First-principles data

With r2SCAN+rVV10, we obtain for a surface Si atom (bonded to 3 C, and to S of the adsorbate; 0.1 Å below the adsorbate-free surface's top heavy atom) beside intact adsorbed EtSH on clean 4H-SiC (11-20) (surface coverage 0.93 nm⁻²) (remark: at best metastable, as a reacted form is lower) a smallest bonded Si–C distance of 1.80 Å, a maximum bond distance r_max(Si–C) of 1.89 Å and a d(Si–S_ads) of 2.34 Å.